At the RPBE//rev-vdW-DF2 level, L12 Al₃Sc (remark: not checked against measurements) shows a harmonic free energy of formation at 200 °C of -0.411 eV/atom, a harmonic free energy of formation at 300 °C of -0.405 eV/atom and a harmonic free energy of formation at 400 °C of -0.399 eV/atom.
At the RPBE//rev-vdW-DF2 level, Cu5Zn8 (space group I-43m) (remark: not checked against measurements) shows a harmonic free energy of formation at 200 °C of -0.093 eV/atom, a harmonic free energy of formation at 300 °C of -0.092 eV/atom and a harmonic free energy of formation at 400 °C of -0.090 eV/atom.
According to r2SCAN+rVV10//rev-vdW-DF2, Ru4 Si3 (space group #62) (remark: not checked against measurements) has a harmonic free energy of formation at 200 °C of -0.572 eV/atom, a harmonic free energy of formation at 300 °C of -0.574 eV/atom and a harmonic free energy of formation at 400 °C of -0.576 eV/atom.
According to optB88-vdW//rev-vdW-DF2, P1 Zr2 (space group #65) (remark: not checked against measurements) has a harmonic free energy of formation at 200 °C (from solid Zr and black phosphorus) of -1.078 eV/atom, a harmonic free energy of formation at 300 °C (from solid Zr and black phosphorus) of -1.072 eV/atom and a harmonic free energy of formation at 400 °C (from solid Zr and black phosphorus) of -1.067 eV/atom.
At the RPBE//rev-vdW-DF2 level, Cl4 Zr1 (space group #13) (remark: not checked against measurements; has imaginary modes) shows a harmonic free energy of formation at 200 °C (from solid Zr and Cl2 gas at 1 bar) of -1.452 eV/atom, a harmonic free energy of formation at 300 °C (from solid Zr and Cl2 gas at 1 bar) of -1.392 eV/atom and a harmonic free energy of formation at 400 °C (from solid Zr and Cl2 gas at 1 bar) of -1.333 eV/atom.
According to optB88-vdW//rev-vdW-DF2, H1 Ni2 (space group #164) (remark: not checked against measurements) has a harmonic free energy of formation at 200 °C (from solid Ni and H2 gas at 1 bar) of 0.113 eV/atom, a harmonic free energy of formation at 300 °C (from solid Ni and H2 gas at 1 bar) of 0.133 eV/atom and a harmonic free energy of formation at 400 °C (from solid Ni and H2 gas at 1 bar) of 0.152 eV/atom.
At the optB88-vdW//rev-vdW-DF2 level, Cu1 O1 (space group #131) (remark: not checked against measurements; open d shells are described poorly without a U) shows a harmonic free energy of formation at 200 °C (from solid Cu and O2 gas at 1 bar) of -0.530 eV/atom, a harmonic free energy of formation at 300 °C (from solid Cu and O2 gas at 1 bar) of -0.485 eV/atom and a harmonic free energy of formation at 400 °C (from solid Cu and O2 gas at 1 bar) of -0.441 eV/atom.
According to optB88-vdW//rev-vdW-DF2, F5 Rh1 (space group #14) (remark: not checked against measurements; open d shells are described poorly without a U) has a harmonic free energy of formation at 200 °C (from solid Rh and F2 gas at 1 bar) of -1.151 eV/atom, a harmonic free energy of formation at 300 °C (from solid Rh and F2 gas at 1 bar) of -1.087 eV/atom and a harmonic free energy of formation at 400 °C (from solid Rh and F2 gas at 1 bar) of -1.024 eV/atom.
According to r2SCAN+rVV10//rev-vdW-DF2, SiB3 (space group Imma) (remark: not checked against measurements) has a harmonic free energy of formation at 200 °C of -0.044 eV/atom, a harmonic free energy of formation at 300 °C of -0.044 eV/atom and a harmonic free energy of formation at 400 °C of -0.044 eV/atom.
At the r2SCAN+rVV10//rev-vdW-DF2 level, rhombohedral Ni₃C (remark: not checked against measurements) shows a harmonic free energy of formation at 200 °C of 0.048 eV/atom, a harmonic free energy of formation at 300 °C of 0.045 eV/atom and a harmonic free energy of formation at 400 °C of 0.042 eV/atom.
According to rev-vdW-DF2, CrB-type NbB (space group #63) (remark: not checked against measurements) has a harmonic free energy of formation at 200 °C of -0.780 eV/atom, a harmonic free energy of formation at 300 °C of -0.776 eV/atom and a harmonic free energy of formation at 400 °C of -0.771 eV/atom.
At the r2SCAN+rVV10//rev-vdW-DF2 level, Hf2 Si1 (space group #140) (remark: not checked against measurements) shows a harmonic free energy of formation at 200 °C of -0.791 eV/atom, a harmonic free energy of formation at 300 °C of -0.786 eV/atom and a harmonic free energy of formation at 400 °C of -0.782 eV/atom.
At the rev-vdW-DF2 level, Cl8 Nb3 (space group #164) (remark: not checked against measurements; open d shells are described poorly without a U) shows a harmonic free energy of formation at 200 °C (from solid Nb and Cl2 gas at 1 bar) of -1.167 eV/atom, a harmonic free energy of formation at 300 °C (from solid Nb and Cl2 gas at 1 bar) of -1.105 eV/atom and a harmonic free energy of formation at 400 °C (from solid Nb and Cl2 gas at 1 bar) of -1.043 eV/atom.
According to optB88-vdW//rev-vdW-DF2, Hf2 P1 (space group #58) (remark: not checked against measurements) has a harmonic free energy of formation at 200 °C (from solid Hf and black phosphorus) of -0.971 eV/atom, a harmonic free energy of formation at 300 °C (from solid Hf and black phosphorus) of -0.966 eV/atom and a harmonic free energy of formation at 400 °C (from solid Hf and black phosphorus) of -0.961 eV/atom.
At the optB88-vdW//rev-vdW-DF2 level, Br3 Ru1 (space group #193) (remark: not checked against measurements; has imaginary modes; open d shells are described poorly without a U) shows a harmonic free energy of formation at 200 °C (from solid Ru and Br2 gas at 1 bar) of -0.288 eV/atom, a harmonic free energy of formation at 300 °C (from solid Ru and Br2 gas at 1 bar) of -0.228 eV/atom and a harmonic free energy of formation at 400 °C (from solid Ru and Br2 gas at 1 bar) of -0.168 eV/atom.
According to rev-vdW-DF2, AlB2-type NbB₂ (space group #191) (remark: not checked against measurements) has a harmonic free energy of formation at 200 °C of -0.731 eV/atom, a harmonic free energy of formation at 300 °C of -0.729 eV/atom and a harmonic free energy of formation at 400 °C of -0.727 eV/atom.